Computed values

| formula | space group | case | functional | result |
|---|---|---|---|---|
| ZnSn₄S₂Se₃ | Imm2 | at the lattice parameters of Cd₄ZnS₂Se₃ | DFT (r2SCAN) | average distance from each atom to its closest neighbor 2.509 Å; average Sn-site bond length (4 nearest neighbors) 2.764 Å |
| AlIrCoTa | Pmmm | at the lattice parameters of TaRuIrAl | DFT-PBEsol | average distance from each atom to its closest neighbor 2.663 Å; average Co-site bond length (12 nearest neighbors) 2.770 Å |
| AlPd₂Ta | P4/mmm | +2% (001) biaxial strain, out-of-plane dimension fixed | DFT (r2SCAN) | average distance from each atom to its closest neighbor 2.695 Å; distance from aluminum to the closest atom in its first coordination shell 2.630 Å; maximum first-shell Al–neighbour separation r_max 2.944 Å |
| delafossite CoPdO₂ | R-3m | [11-20]–[0001] shear strain: +3.6% | DFT (r2SCAN) | average distance from each atom to its closest neighbor 1.916 Å; distance from cobalt to the closest atom in its first coordination shell 1.888 Å; maximum first-shell Co–neighbour separation r_max 1.898 Å |
| Sn₃N₄ | Pnma | at the lattice parameters of Zr₃N₄ | DFT (r2SCAN) | average distance from each atom to its closest neighbor 2.105 Å; average distance from the Sn site to its first coordination shell 2.271 Å |
| ordered Mg₀.₄Cd₀.₂Hg₀.₂Zn₀.₂Se | Cm | at the lattice parameters of Mg₂CdHgZnS₅ | DFT-PBEsol | average distance from each atom to its closest neighbor 2.416 Å; average Se-site bond length (4 nearest neighbors) 2.457 Å |
| Ba₂SeH₂ | I4/mmm | +1% (100) biaxial strain, out-of-plane dimension fixed | hybrid DFT (HSE06) | average distance from each atom to its closest neighbor 2.821 Å; distance from barium to the closest atom in its first coordination shell 2.646 Å; maximum first-shell Ba–neighbour separation r_max 2.655 Å |
| AlLaSi | P-6m2 | at the lattice parameters of LaAlGe | DFT-PBEsol | average distance from each atom to its closest neighbor 2.743 Å; average Si-site bond length (3 nearest neighbors) 2.475 Å |
| ZrTiY | P3m1 | at the lattice parameters of YScZr | DFT-PBEsol | average distance from each atom to its closest neighbor 3.089 Å; average Ti-site bond length (12 nearest neighbors) 3.221 Å |
| ordered GaP₀.₂₅As₀.₅Sb₀.₂₅ | I-42m | at the lattice parameters of Al₄PAs₂Sb | DFT (r2SCAN) | average distance from each atom to its closest neighbor 2.438 Å; average Ga-site bond length (4 nearest neighbors) 2.492 Å |
| Tl2HgSiSe4 | I-42m | +3% biaxial strain in the (100) plane, other dimensions held | hybrid DFT (HSE06) | average distance from each atom to its closest neighbor 2.641 Å; distance from mercury to the closest atom in its first coordination shell 2.742 Å; maximum first-shell Hg–neighbour separation r_max 2.742 Å |
| Zr2SiAsTe2 | P-4m2 | on the lattice of Zr2GeAsTe2 | r2SCAN+D3(BJ) | average distance from each atom to its closest neighbor 2.854 Å; average Si-site bond length (8 nearest neighbors) 2.786 Å |
| Lu7InO12 | Pm | on the lattice of Sc7InO12 | DFT (r2SCAN) | average distance from each atom to its closest neighbor 2.144 Å; average distance from the Lu site to its first coordination shell 2.229 Å |
| V5RhSi2 | P-4m2 | on the lattice of V5RhGa2 | DFT (r2SCAN) | average distance from each atom to its closest neighbor 2.424 Å; average Si-site bond length (12 nearest neighbors) 2.652 Å |
| GaAl4As2Bi3 | I-4m2 | on the lattice of GaAl4As2Sb3 | DFT (r2SCAN) | average distance from each atom to its closest neighbor 2.574 Å; average Bi-site bond length (4 nearest neighbors) 2.665 Å |
| SnAg₂BeTe₄ | I-42m | [100]–[001] shear strain: +1.5% | DFT (r2SCAN) | average distance from each atom to its closest neighbor 2.597 Å; distance from silver to the closest atom in its first coordination shell 2.769 Å; maximum first-shell Ag–neighbour separation r_max 2.772 Å |
| ordered In₀.₂₅Ga₀.₅Al₀.₂₅Sb | Amm2 | -3% (100) biaxial strain, out-of-plane dimension fixed | DFT (r2SCAN) | average distance from each atom to its closest neighbor 2.625 Å; distance from aluminum to the closest atom in its first coordination shell 2.623 Å; maximum first-shell Al–neighbour separation r_max 2.664 Å |
| AgCu₃LuMg | R3m | at the lattice parameters of MgScCu₃Ag | DFT (r2SCAN) | average distance from each atom to its closest neighbor 2.659 Å; average Lu-site bond length (16 nearest neighbors) 3.018 Å |
| In2S3 | C2/m | on the lattice of Sn2S3 | r2SCAN+rVV10 | average distance from each atom to its closest neighbor 2.589 Å; average In-site bond length (6 nearest neighbors) 2.685 Å |
| CuNiAgHf | Pmmm | at the lattice parameters of HfRhNiCu | DFT (r2SCAN) | average distance from each atom to its closest neighbor 2.647 Å; average Ag-site bond length (12 nearest neighbors) 2.697 Å |
| Cd₃BeO₄ | I-42m | at the lattice parameters of BeZn₃O₄ | DFT (r2SCAN) | average distance from each atom to its closest neighbor 1.712 Å; average Cd-site bond length (4 nearest neighbors) 2.038 Å |
| ordered Sn₀.₅Si₀.₅PbO₄ | Immm | at the lattice parameters of SnGe₂SiO₈ | hybrid DFT (HSE06) | average distance from each atom to its closest neighbor 1.795 Å; average Pb-site bond length (6 nearest neighbors) 2.003 Å |
| NbHf₂YO₈ | I-4 | at the lattice parameters of ScHf₂NbO₈ | hybrid DFT (HSE06) | average distance from each atom to its closest neighbor 1.977 Å; average Y-site bond length (4 nearest neighbors) 2.213 Å |
| In₂Pt₂CdAl | P-4m2 | at the lattice parameters of MgCdPt₂In₂ | DFT (r2SCAN) | average distance from each atom to its closest neighbor 2.726 Å; average Al-site bond length (4 nearest neighbors) 2.671 Å |
| ZrC | P6/mmm | at the lattice parameters of ZrO | DFT (r2SCAN) | average distance from each atom to its closest neighbor 2.280 Å; average C-site bond length (5 nearest neighbors) 2.295 Å |
| ordered Ba₀.₇₅Sr₀.₂₅C₂ | C2 | [100]–[010] shear strain: +1.8% | hybrid DFT (HSE06) | average distance from each atom to its closest neighbor 1.797 Å; distance from carbon to the closest atom in its first coordination shell 1.249 Å; maximum first-shell C–neighbour separation r_max 1.251 Å |
| Ba5AsP7 | Cm | on the lattice of Ca5AsP7 | DFT (r2SCAN) | average distance from each atom to its closest neighbor 2.438 Å; average distance from the Ba site to its first coordination shell 3.089 Å |
| monoclinic Ga₂O₃ | - | +2% (001) biaxial strain, out-of-plane dimension fixed | DFT (r2SCAN) | average distance from each atom to its closest neighbor 1.879 Å; distance from oxygen to the closest atom in its first coordination shell 1.846 Å; maximum first-shell O–neighbour separation r_max 2.112 Å |
| cubic perovskite HgCsF₃ | - | -3.6% (111) biaxial strain, out-of-plane dimension fixed | DFT (r2SCAN) | average distance from each atom to its closest neighbor 2.422 Å; distance from cesium to the closest atom in its first coordination shell 3.134 Å; maximum first-shell Cs–neighbour separation r_max 3.212 Å |
| MgAg₂GeSe₂Te₂ | C2 | at the lattice parameters of Ag₂CdGeSe₂Te₂ | DFT (r2SCAN) | average distance from each atom to its closest neighbor 2.549 Å; average Mg-site bond length (4 nearest neighbors) 2.746 Å |
| L12 Rh₃Sc | - | at the lattice parameters of TaRh₃ | DFT (r2SCAN) | average distance from each atom to its closest neighbor 2.732 Å; average Sc-site bond length (12 nearest neighbors) 2.732 Å |
| ZnSn₂PbS₄ | Cm | +3% (100) biaxial strain, out-of-plane dimension fixed | DFT (r2SCAN) | average distance from each atom to its closest neighbor 2.494 Å; distance from lead to the closest atom in its first coordination shell 2.739 Å; maximum first-shell Pb–neighbour separation r_max 3.481 Å |